Computed values

crystal; case; functional; remark; result
amorphous indium gallium zinc oxide with an atomic ratio of In:Ga:Zn = 1:1:2; "O atom (bonded to 1 In, 1 Ga and 1 Zn; to 2 In, 1 Ga and 1 Zn without the defect; 2.19 Å from the defect) at an O vacancy (charge +2; the missing O was bonded to 1 In, 1 Ga and 2 Zn; nearest metals Zn at 1.7 Å, In at 2.3 Å, Ga at 2.5 Å, Zn at 3.1 Å and Zn at 3.3 Å)"; r²SCAN; "such values missed their lab check; a learned potential made the glass; includes a lasting rearrangement of the glass"; "¹⁷O quadrupolar coupling constant C_Q 4.42 MHz; η (EFG) 0.77"
amorphous indium gallium zinc oxide with an atomic ratio of In:Ga:Zn = 1:1:4; "O atom (bonded to 1 Ga and 2 Zn; 3.14 Å from the defect) at interstitial H (charge -1; as H on metal; nearest metals Zn at 1.7 Å, In at 1.8 Å, Zn at 2.6 Å, Ga at 3.2 Å and Zn at 3.2 Å)"; LAK on r2SCAN geometries; "such values missed their lab check; a learned potential made the glass; usually not the lowest form at this charge"; ¹⁷O quadrupolar coupling constant C_Q 3.38 MHz
amorphous indium gallium zinc oxide with an atomic ratio of In:Ga:Zn = 2:1:1; "O atom (bonded to 3 In and 1 Zn; 2.76 Å from the defect) at interstitial H (charge -1; as H on metal; nearest metals In at 1.8 Å, Ga at 2.6 Å, Zn at 2.7 Å, Zn at 2.7 Å and In at 2.7 Å)"; HSE06 on r2SCAN geometries; "such values missed their lab check; a learned potential made the glass; usually not the lowest form at this charge; includes a lasting rearrangement of the glass"; ¹⁷O quadrupolar coupling constant C_Q -2.59 MHz
amorphous In-Zn-O with In:Zn = 1:1; O atom (bonded to 2 In and 2 Zn at 1.97 to 2.22 Å), pristine, quenched model 2; r2SCAN with semicore states; "such values missed their lab check; a learned potential made the glass"; ¹⁷O quadrupolar coupling constant C_Q -1.58 MHz